Simulation summary

We ran HSE on Hf2Ge (space group I4/mcm, no. 140) (+1% axial strain in the [110] direction) and found that its volume is 19.4 Å³/atom. When LaAuSe2 (space group C2/m, no. 12) is calculated with RPA@r²SCAN, the energy of formation is -1.26 eV/atom. When Ni2AuIn3 (space group Cmmm, no. 65) is calculated with HSE (remark: doubtful: it includes the strain energy of another functional's geometry), the energy of formation is -0.24 eV/atom. When ScFe2In (space group Fm-3m, no. 225) is calculated with SevenNet-0 (machine-learned potential) (remark: without LO-TO splitting), the top optical phonon is 171 cm-1.